{"formula": "CrTeI", "sg": "I4₁md", "xc": "r2SCAN+rVV10", "calculated density [g/cm3]": 5.78, "E_compound − E_competing phases [meV/atom]": 1, "atomisation energy per atom [eV per atom]": 3.11}
{"formula": "cubic double perovskite BiLuBa₂O₆", "xc": "r2SCANh", "calculated E_g (direct) [eV]": 3.42, "calculated density [g/cm3]": 8.13}
{"formula": "NbPO₄", "sg": "Cmcm", "xc": "r2SCAN meta-GGA", "heat of formation [eV per atom]": -2.41}
{"formula": "CuMgMn3Ti3O12", "sg": "P1", "xc": "r2SCAN meta-GGA", "calculated density [g/cm3]": 4.76, "E_compound − E_competing phases [meV/atom]": 49, "atomisation energy per atom [eV per atom]": 5.76, "electronic density of states at the Fermi level N(E_F) [per eV per atom]": 0.22}
{"formula": "Fe2Ga2GeN5", "sg": "C2", "case": "transition: Néel", "xc": "r2SCAN linear response", "Curie-Weiss temperature from linear response [K]": -917, "energy width of the spin-wave dispersion from a linear-response (LR) calculation [meV]": 125, "spin-wave speed c from linear-response exchange parameters [km/s]": 45.0}
{"formula": "Mn₃Li₂Te₄", "sg": "I-42m", "xc": "HSE06 hybrid DFT", "heat of formation [eV per atom]": -0.87}
{"formula": "Cu₂MgLa", "sg": "P6₃/mmc", "xc": "r2SCAN meta-GGA", "calculated density [g/cm3]": 5.78, "E_compound − E_competing phases [meV/atom]": 23, "atomisation energy per atom [eV per atom]": 3.51, "electronic density of states at the Fermi level N(E_F) [per eV per atom]": 0.74}
{"formula": "LaIrAl2", "sg": "Cmcm", "xc": "r2SCAN meta-GGA", "E_compound − E_competing phases [meV/atom]": -11, "electronic density of states at the Fermi level N(E_F) [per eV per atom]": 0.71}
{"formula": "MgPt2Zn", "sg": "I4/mmm", "xc": "r2SCAN meta-GGA", "magnetization M [Bohr magnetons per atom]": 0.00}
{"formula": "Cr₃CN", "sg": "Cmcm", "xc": "r2SCAN meta-GGA", "cell volume per atom [Å³/atom]": 9.7}
{"formula": "Fe7Be2", "sg": "R-3", "xc": "r2SCAN meta-GGA", "maximum local moment m_max [μ_B]": 2.71, "magnetisation μ_0M [T]": 1.99, "magnitude of the spin polarisation P at the Fermi energy [%]": 32, "energetic preference for ferromagnetism over the lowest-lying alternative ordering [meV per magnetic atom]": 140}
{"formula": "Ca2N", "sg": "R-3m", "xc": "rev-vdW-DF2", "calculated density [g/cm3]": 2.24, "E_compound − E_competing phases [meV/atom]": -75, "electronic density of states at the Fermi level N(E_F) [per eV per atom]": 0.31}